Q: What does r2SCAN give for In3Ga2P5 (Cm)?
A: The a-axis length is 13.38 Å, the cell parameter along the b axis is 4.035 Å and the lattice parameter c is 9.923 Å.

Q: What does vdW-DF give for Sn2Cd2PbSeTe4 (Cmmm)?
A: The DOS within ~0.4 eV of E_F is 0.167 states/eV per atom.

Q: What does MACE-MPA-0 (machine-learned potential) give for P_Te (site 6 of 8) in Cd3Hg5Te8 (Cm) (substitution level 1/16)?
A: The substitution energy is 0.92 eV.

Q: What does PBEsol give for N_O (next to 2 Mn and 1 Pd) in a sheet of MnPdO4 (substitution level 1/24) (remark: not the ground state)?
A: The net spin magnetic moment per cell is 17 μ_B and the maximum site-projected spin moment is 2.578 μ_B.

Q: What does PBEsol give for a (100) film of YAuCuSi2 (about 10 Å thick, with Pd for the outermost Au)?
A: The mean NN distance is 2.503 Å, the vertical height h between the lowest and highest atoms is 8.500 Å and the shortest interatomic distance between a substituted site and the remainder of the film is 2.355 Å.

Q: What does PBEsol give for the (110) surface plane of MgSn2 (C2/m) (9.2-Å-thick slab)?
A: The work function Φ is 3.85 eV.

Task: estimate the PBEsol result for a neutral Zn vacancy (site 1 of 2) in MgIr4Zn2Ga (P4/mmm) (32-atom cell, from the pure elements).
Answer: E_form 2.90 eV

Task: estimate the r2SCAN+rVV10 result for Al_Nb^0 in Nb2Cr3Al (R-3m) (24-atom host supercell, chemical potentials taken from the elemental phases).
Answer: E_form 0.86 eV

Task: estimate the HSE06 result for the (100) surface plane of MgPbS2 (C2/m) (5.6-Å-thick slab).
Answer: valence band maximum below the vacuum level 5.10 eV

Q: What does HSE06 give for Ta8Cr (I4/mmm)?
A: The calculated band gap E_g is 0.00 eV.

Task: estimate the HISS result for CsRbAg6Te4 (C2/m).
Answer: calculated band gap E_g 2.85 eV

Q: What does PBEsol give for Na2BeGeCl6 (R3)?
A: The stiffness matrix element C44 is 6.21 GPa, the maximum zone-centre vibrational frequency of the computational cell is 707.9 cm-1, the Poisson's ratio (Hill) is 0.321, the polycrystalline longitudinal sound velocity is 3.251 km s⁻¹, the polycrystalline shear wave velocity is 1.669 km s⁻¹ and the Debye temperature Θ_D from the average sound velocity is 191.1 K.